Simulation summary

AlO3Sb (P4mm, No. 99) by r2SCAN → hole effective mass (harmonic mean over directions) 0.447 m_e
AlBNP (P-6m2, No. 187) by PBE0 → calculated min. direct gap 1.913 eV
O6RuSr2Zr (I4/m, No. 87), +2% biaxial strain in the (001) plane by LDA → near-Fermi-level density of states (DOS, window half-width ≈ 0.2 eV) 0.322 states/eV per atom, spin polarization near the Fermi level -63.82 %, maximum atom-resolved spin moment 1.381 μ_B
TiFeCl6, sheet by optB86b-vdW → conduction band minimum below the vacuum level 5.81 eV
HfSnSi2O8 (I-4m2) by mBJ → effective mass of electrons 0.51 m_e
CoPtSi2 (Pmc21, No. 26), +2.4% uniaxial strain along [100] by PBE → near-Fermi-level density of states (DOS, window half-width ≈ 0.2 eV) 0.194 states/eV per atom, strain energy per atom 3.386 meV atom⁻¹, uniaxial stress (+ tensile, − compressive) 3.742 GPa
SnGeSe2 (Cm) by PET-OMat-S (machine-learned potential) → volume per atom 26.1 Å3/atom
NaCl-type silver monoiodide by r2SCAN → K0 39 GPa; vs expt.: bulk modulus = 26 GPa (B1, 298 K, high-pressure phase, extrapolated to zero pressure, Birch-Murnaghan fit with K0' assumed 5.4, high-pressure X-ray diffraction)
GeO4Si (P321, No. 150), +2% biaxial strain in the (0001) plane by PBEsol (remark: doubtful) → hole effective mass (harmonic mean over directions) 2.159 m_e
AlGaIn2P4 (P3m1, No. 156) by MACE-MPA-0 (machine-learned potential) → heat of formation -0.34 eV/atom
HfPtNi2Si4 (Pm) by r2SCAN → heat of formation -0.48 eV/atom
indium monophosphide, +2% uniaxial strain along [111], other dimensions held by Vashishta (force field) → lowest zone-centre optic mode frequency (negative when imaginary) 301.5 cm-1